Simulation summary

With r2SCAN+rVV10, we obtain for the etch step (*O)2SiF2 + HBr(g) → (*O)SiBrF2 + *OH (HBr breaking the Si-O back bond; once the site has reacted with 1 HF) on α-cristobalite SiO2(101) with 4.9 single silanols per nm² (1.63 nm² cell) a highest occupied level of the slab relative to the vacuum level before reaction of -8.20 eV, an E$_{LUMO}$ (slab, before reaction, vs. vacuum) of -1.59 eV and an outward dipole moment of the cell at the TS relative to the unreacted surface of -0.30 e Å.
With r2SCAN+rVV10, we obtain for H-adsorbed diamond(100) (θ = 2.0 H/nm², clean starting surface: 2×1, symmetric dimers) (simulation cell with a 1.01 nm² cross-section parallel to the surface) (remark: r2SCAN+rVV10's magnetism here may be an artefact; this method missed its lab check on level shifts) a valence band edge of the slab, referenced to the vacuum level of -5.66 eV and a conduction band minimum of the slab relative to vacuum of -3.81 eV.
Calculations on the etch step (*N)2(*NH)TiF + HF(g) + H2O(g) → (*N)2TiF2···*NH2 + H2O(g) (HF adding across the Ti-N back bond (to *NH), with H2O as the proton's relay; Ti in place of the reacting Si atom) on β-Si$_{3}$N$_{4}$(0001) with a mixed termination of 6.0 NH$_{2}$ nm⁻² and 6.0 NH nm⁻² (computational cell spanning 1.50 nm² in the surface plane) with r2SCAN+rVV10 yield a highest occupied level of the slab relative to the vacuum level before reaction of -4.51 eV, an E$_{LUMO}$ (slab, before reaction, vs. vacuum) of -1.59 eV, a position of the slab's highest occupied electronic level after the step and loss of any gaseous product (vacuum level set to zero) of -4.66 eV and a position of the slab's lowest empty electronic level after the step and loss of any gaseous product (vacuum level set to zero) of -2.15 eV.
Calculations on the etch step (*Ge)3GeH + H2O(g) → (*Ge)2GeH(OH) + *GeH (H2O breaking the Ge-Ge back bond) on Ge(111), with one H on each top Ge atom (1.25 nm² cell) with r2SCAN+rVV10 (remark: its k-points omit Γ, so the gap may be too wide) yield a highest occupied level of the slab relative to the vacuum level before reaction of -4.69 eV and an E$_{LUMO}$ (slab, before reaction, vs. vacuum) of -3.21 eV.
With HSE06//r2SCAN+rVV10, we obtain for initially unpassivated, dimerized silicon (100) in the buckled p(2×2) structure, after adsorbing 1.7 hydrogen atoms per nm² (simulation cell with a 1.18 nm² cross-section parallel to the surface) (remark: r2SCAN+rVV10 missed its lab check on level shifts) a valence band edge of the slab, referenced to the vacuum level of -5.44 eV and a conduction band minimum of the slab relative to vacuum of -4.51 eV.
With r2SCAN+rVV10, we obtain for the reaction O-H* + HfCl4 → O-HfCl3* + HCl (first ligand exchange) on hydroxylated monoclinic ZrO2(-111), with 2.3 terminal OH, 2.3 bridging OH and 2.3 H2O per nm² (calculated in a cell of 1.33 square nanometers) a highest occupied level of the slab relative to the vacuum level before the reaction of -6.65 eV, a pre-reaction slab LUMO (vs. vacuum) of -2.17 eV and an outward dipole moment of the cell at the transition state relative to the unreacted surface of -0.61 e Å.
Calculations on Si0.5Ge0.5(100)-(2×1), with one H on each dimer atom (1.23 nm² cell) with HSE06//r2SCAN+rVV10 (remark: one random arrangement of the alloy) yield a valence band edge of the slab, referenced to the vacuum level of -5.24 eV and a conduction band minimum of the slab relative to vacuum of -3.40 eV.
Calculations on aminated monoclinic HfO2(001), with 3.8 bridging NH2 and 3.8 bridging OH per nm², after replacing 2.8 NH2 per nm² by Cl (simulation cell with a 1.05 nm² cross-section parallel to the surface) with HSE06//r2SCAN+rVV10 (remark: a rebuilt layer, which a real surface needn't reach; the starting surface has a lower form) yield a valence band edge of the slab, referenced to the vacuum level of -7.91 eV and a conduction band minimum of the slab relative to vacuum of -2.64 eV.
With r2SCAN+rVV10, we obtain for the etch step (*Si)3CH + H2O(g) → (*Si)3C(OH) + H2(g) (H2O replacing H) on 4H-SiC(000-1), with one H on each top C atom (0.98 nm² cell) (remark: on the hexagonally stacked one of this polytype's two terraces) a highest occupied level of the slab relative to the vacuum level before reaction of -4.09 eV, an E$_{LUMO}$ (slab, before reaction, vs. vacuum) of -1.16 eV and an outward dipole moment of the cell at the TS relative to the unreacted surface of -0.19 e Å.
Calculations on α-AlF$_{3}$(01-12) (CN = 5 site) (simulation cell with a 1.92 nm² cross-section parallel to the surface) with HSE06-D3(BJ)//r2SCAN+rVV10 yield a valence band edge of the slab, referenced to the vacuum level of -11.37 eV and a conduction band minimum of the slab relative to vacuum of -3.17 eV.
Calculations on hydroxylated bixbyite In$_{2}$O$_{3}$(111), with 3.4 bridging OH per nm², after replacing 2.3 OH per nm² by Cl (simulation cell with a 1.78 nm² cross-section parallel to the surface) with HSE06//r2SCAN+rVV10 yield a valence band edge of the slab, referenced to the vacuum level of -7.77 eV and a conduction band minimum of the slab relative to vacuum of -4.95 eV.
With r2SCAN+rVV10, we obtain for the reaction O-GaCl2* + H2O → O-GaCl(OH)* + HCl (co-reactant's ligand exchange; following O-H* + GaCl3 → O-GaCl2* + HCl; the grafted Ga is bonded to one O and one OH of the surface) on amorphous InGaZnO$_{4}$ surface with 6.9 OH groups per square nanometer (calculated in a cell of 1.16 square nanometers) (remark: one patch of a glass that a learned potential made) an ε$_{HOMO}$ of the product slab relative to the vacuum level after removal of any volatile product of -7.08 eV, a slab ε$_{LUMO}$ referenced to the vacuum level (after the step, any evolved gas removed) of -4.90 eV and a post-step minus pre-step surface dipole moment per cell (outward positive, any released gas excluded) of 0.22 e Å.
With r2SCAN+rVV10, we obtain for an inhibitor layer of aniline (bound by aniline + OH* → C6H6N* + H2O) on hydroxylated wurtzite ZnO(0001), with 5.6 bridging OH per nm² (1.44 nm² cell, 0.7 molecules per nm²) an energy of the highest occupied electronic state of the slab with respect to the vacuum level of -4.23 eV and a conduction band minimum of the slab relative to vacuum of -3.23 eV.
With r2SCAN+rVV10, we obtain for the etch step (*NH)2(*O)Si(OH) + HF(g) → (*NH)2(*O)SiF + H2O(g) (HF replacing OH) on amorphous Si2N2O with 1.7 NH2, 3.4 OH and 3.4 NH per nm² (at the Si that starts bonded to O at 1.62, O at 1.66, N at 1.70 and N at 1.73 Å, whose 1.62 Å bond breaks, 1.18 nm² cell) (remark: one patch of a glass that a learned potential made; one site of one small amorphous model; the surface is metastable, as it has a lower form) a highest occupied level of the slab relative to the vacuum level before reaction of -5.58 eV and an E$_{LUMO}$ (slab, before reaction, vs. vacuum) of -1.14 eV.
With r2SCAN+rVV10, we obtain for initially bare α-Al2O3(0001), after replacing 0.7 O per nm² by 2 F each (1.37 nm² cell) a valence band edge of the slab, referenced to the vacuum level of -7.02 eV and a conduction band minimum of the slab relative to vacuum of -1.80 eV.
Calculations on a neutral Sn atom on Si's site in (001)-oriented silicon with a chemisorbed hydrogen adlayer (2×1 reconstruction) (calculated in a cell of 2.36 square nanometers) with r2SCAN+rVV10 (remark: its k-points omit Γ, so the gap may be too wide) yield a highest occupied level of the slab (with Sn in the third atomic layer (between the dimer rows), relative to vacuum) of -5.01 eV, a lowest unoccupied level of the slab (with Sn in the third atomic layer (between the dimer rows), relative to vacuum) of -3.65 eV, a highest occupied level of the slab (with Sn in the third atomic layer (under a dimer row), relative to vacuum) of -5.03 eV and a lowest unoccupied level of the slab (with Sn in the third atomic layer (under a dimer row), relative to vacuum) of -3.67 eV.